[MACE-MPA-0 (machine-learned potential)] W2Nb3Ta3C4 in P3m1, no. 156, substitutional zirconium impurity at the tantalum site (Zr_Ta) (site 2 of 3), sublattice concentration 1/12: ΔE_sub = -0.10 eV
[PBEsol] Sn2Pt7Ba3 in C2/m, no. 12, neutral platinum vacancy (V_Pt) (6-fold site), 36 atoms/cell: DOS within ~0.4 eV of EF = 0.426 states/eV per atom